Computed values

crystal & symmetry & theory & result \\
\hline
radium holmium silver sulfide RaHoAgS3 & C2/m & r2SCAN+rVV10 shifted to the HSE06 gap & refractive index at long wavelengths 2.42; electronic permittivity 5.83; refractive index at 589 nm 2.58; birefringence at long wavelengths 0.024; birefringence at 589 nm 0.081; onset of direct absorption at 1 per μm 2.67 eV \\
rubidium cerium erbium sulfide Rb3CeEr2S6 & C2/m & r2SCAN+rVV10 shifted to the HSE06 gap & refractive index at long wavelengths 2.00; electronic permittivity 3.99; refractive index at 589 nm 2.05; birefringence at long wavelengths 0.073; birefringence at 589 nm 0.084; Abbe number 27 \\